SiCl₄/CH₂CHCH₂-covered δ-Ni₂Si(100) (b < a < c, Ni-terminated, 2.9 CH₂CHCH₂/nm²), A = 1.05 nm²
functional: rev-vdW-DF2
q_Bader(ads): -0.03 e
adsorbate-induced work function change: 0.02 eV
harmonic ν_max of the adsorbate: 587 cm^-1

H2 adsorbed on Si-terminated CoSi2(111) precovered with 9.9 Cl per nm², 1.12 nm² cell
functional: rev-vdW-DF2
remark: the surface itself rearranges; the layer rearranges into a lower form than its reference; may include a further rebuilding of the surface
q_Bader(ads): 0.00 e
adsorbate-induced work function change: 0.00 eV
harmonic ν_max of the adsorbate: 4292 cm^-1

Si₂Cl₆ adsorbate on Ni/Si-terminated NiSi(111) with a preadsorbed Me-amd density of 1.9 nm⁻², 1.54 nm² cell, Me-amd: N,N'-dimethylacetamidinate
functional: rev-vdW-DF2
remark: the search may have missed a lower arrangement of the layer
q_Bader(ads): -0.06 e
adsorbate-induced work function change: 0.23 eV
harmonic ν_max of the adsorbate: 591 cm^-1

H on tetragonal WSi₂(112), Si-terminated and precovered with 6.4 CH fragments/nm², A = 1.24 nm²
functional: rev-vdW-DF2
remark: the surface itself rearranges
q_Bader(ads): -0.64 e
adsorbate-induced work function change: 0.13 eV
harmonic ν_max of the adsorbate: 1965 cm^-1

atomic molybdenum adsorbed on the Si-terminated (110) surface of Mo₃Si with 5.9 preadsorbed fluorine atoms per nm², A = 1.35 nm²
functional: rev-vdW-DF2
q_Bader(ads): 0.74 e
adsorbate-induced work function change: -0.67 eV
harmonic ν_max of the adsorbate: 229 cm^-1

CN adsorbed on Al/Ru-terminated RuAl(110)
functional: rev-vdW-DF2
q_Bader(ads): -1.24 e
ΔΦ (after minus before adsorption) at one adsorbate per 1.01 nm²: 0.16 eV
harmonic ν_max of the adsorbate: 1560 cm^-1

PH₂/NiAl(100) (Al-terminated)
functional: rev-vdW-DF2
q_Bader(ads): -0.84 e
ΔΦ (after minus before adsorption) at one adsorbate per 1.0 nm²: -0.24 eV
harmonic ν_max of the adsorbate: 2319 cm^-1

RuCp2 adsorbed on GaN(0001), with three Cl for every four top Ga atoms, coverage 0.95 per nm², intact
functional: r²SCAN+rVV10
remark: the gap nearly closes, so it's sensitive to the cell and method; the slab has an unscreened polarization field
total Bader charge summed over the adsorbate atoms, net of nuclear charge: 0.02 e
vacuum-level change caused by the adsorbate: -0.20 eV

hexafluoroacetylacetone (enol) adsorbed on hydroxylated monoclinic HfO2(001), with 7.6 bridging OH per nm², adsorbed without dissociation, 0.95/nm²
functional: r²SCAN+rVV10
remark: at best metastable, as a reacted form is lower in r2SCAN+rVV10
total Bader charge summed over the adsorbate atoms, net of nuclear charge: -0.27 e
vacuum-level change caused by the adsorbate: 0.14 eV

PH₃ on fluorinated cubic bixbyite Y₂O₃(111) at 9.3 F nm⁻², adsorbed without dissociation, 0.52/nm²
functional: r²SCAN+rVV10
remark: one of several forms of this termination
total Bader charge summed over the adsorbate atoms, net of nuclear charge: 0.07 e
vacuum-level change caused by the adsorbate: -0.32 eV

HI* on Rh(111) with C5H5 preadsorbed at 1.9 nm⁻², A = 1.57 nm²
functional: rev-vdW-DF2
q_Bader(ads): 0.08 e
adsorbate-induced work function change: -0.11 eV
harmonic ν_max of the adsorbate: 1794 cm^-1

OH(ad) on an Ir(111) slab preloaded with 3.1 acac ligands per nm², 1.61 nm² cell, acac: acetylacetonate
functional: rev-vdW-DF2
remark: the layer rearranges into a lower form than its reference; an adsorbed state may be short-lived; the layer has a lower arrangement that the search missed; the search may have missed a lower arrangement of the layer
q_Bader(ads): -0.42 e
adsorbate-induced work function change: 0.05 eV
harmonic ν_max of the adsorbate: 3383 cm^-1

BH on Pt(111)
functional: rev-vdW-DF2
q_Bader(ads): 0.50 e
ΔΦ (after minus before adsorption) at one adsorbate per 1.29 nm²: -0.04 eV
harmonic ν_max of the adsorbate: 2540 cm^-1

atomic Pt adsorbed on PtSi(011) (indexed with b < a < c, Si termination) pre-dosed to 12.7 Pt per nm², A = 1.58 nm²
functional: rev-vdW-DF2
remark: the surface itself rearranges; the layer rearranges into a lower form than its reference; the layer has a lower arrangement that the search missed; the layer is metastable
q_Bader(ads): -0.39 e
adsorbate-induced work function change: 0.00 eV
harmonic ν_max of the adsorbate: 127 cm^-1

SiH₃CH₃ on EtCp-precovered (1.9 nm⁻²) Co/Si-terminated CoSi(100), A = 1.56 nm²
functional: rev-vdW-DF2
remark: it may split as it lands
q_Bader(ads): -0.07 e
adsorbate-induced work function change: 0.07 eV
harmonic ν_max of the adsorbate: 3012 cm^-1

SiH3SiHSiH3 adsorbed on Si-terminated NbSi2(10-12) precovered with 6.5 Br per nm², 1.53 nm² cell
functional: rev-vdW-DF2
remark: the surface itself rearranges; the layer rearranges into a higher form than its reference, and a lower one may exist; an adsorbed state may be short-lived
q_Bader(ads): 0.10 e
adsorbate-induced work function change: -0.07 eV
harmonic ν_max of the adsorbate: 2170 cm^-1

W(CO)6 adsorbed on bare Pd(111), coverage 0.95 per nm², intact
functional: r²SCAN+rVV10
remark: at best metastable, as a reacted form is lower in r2SCAN+rVV10
total Bader charge summed over the adsorbate atoms, net of nuclear charge: -0.28 e
work function shift upon adsorption: 0.13 eV

Hf(CH3O)(MeCp)2(NH3) adsorbed on Hf/N-terminated HfN(100)
functional: rev-vdW-DF2
q_Bader(ads): -0.50 e
ΔΦ (after minus before adsorption) at one adsorbate per 1.54 nm²: -0.21 eV
harmonic ν_max of the adsorbate: 3351 cm^-1

Cp adsorbed on Si-terminated NiSi2(111) precovered with 15.6 Si per nm², A = 1.15 nm²
functional: rev-vdW-DF2
q_Bader(ads): -0.59 e
adsorbate-induced work function change: -0.43 eV
harmonic ν_max of the adsorbate: 3132 cm^-1

aniline adsorbed on Ge(111), with one H on each top Ge atom, adsorbed without dissociation, 0.80/nm²
functional: r²SCAN+rVV10
total Bader charge summed over the adsorbate atoms, net of nuclear charge: 0.01 e
vacuum-level change caused by the adsorbate: 0.15 eV

HBr adsorbed on hydroxylated α-Al2O3(0001), with 5.1 terminal OH and 5.1 bridging OH per nm², coverage 0.73 per nm², intact
functional: r²SCAN+rVV10
remark: at best metastable, as a reacted form is lower in r2SCAN+rVV10
total Bader charge summed over the adsorbate atoms, net of nuclear charge: 0.01 e
vacuum-level change caused by the adsorbate: -0.05 eV

H2 adsorbed on Al-terminated γ-TiAl(110) precovered with 10.2 CH3 per nm², A = 1.37 nm²
functional: rev-vdW-DF2
remark: the surface itself rearranges; the layer rearranges into a lower form than its reference; the layer has a lower arrangement that the search missed; may include a further rebuilding of the surface
q_Bader(ads): -0.01 e
adsorbate-induced work function change: -0.02 eV
harmonic ν_max of the adsorbate: 4253 cm^-1

Ni(acac) adsorbed on Al-terminated Ni2Al3(10-11), acac: acetylacetonate
functional: rev-vdW-DF2
q_Bader(ads): -3.40 e
ΔΦ (after minus before adsorption) at one adsorbate per 1.21 nm²: -0.27 eV
harmonic ν_max of the adsorbate: 3041 cm^-1

EtSH adsorbed on bare zinc-blende ZnS(110), coverage 0.82 per nm², intact
functional: r²SCAN+rVV10
total Bader charge summed over the adsorbate atoms, net of nuclear charge: 0.12 e
vacuum-level change caused by the adsorbate: -0.62 eV